We ran r2SCAN+rVV10 on rescaled r2SCAN geometries on interstitial I (I_i) diffusion in NiSi (nickel monosilicide) [Pnma] (resting state: I_Si + kicked-out Si) (remark: not checked against measurements; the lowest interstitial has a host atom off its site, which may take a high barrier to reach; the small cell strains the interstitial, raising its energy; the small cell strains the saddle, raising its energy) and found that its migration barrier for diffusion along [010] (without zero-point energy) is 2.24 eV and its migration barrier for diffusion along [010] (with zero-point energy from r2SCAN) is 2.22 eV.